Computed values

[PBEsol] orthorhombic AgCNS (Pnnm), -3% biaxial strain in the (001) plane, other dimensions held: strain energy = 5.060 meV atom⁻¹, average in-plane stress (tensile positive) = -1.610 GPa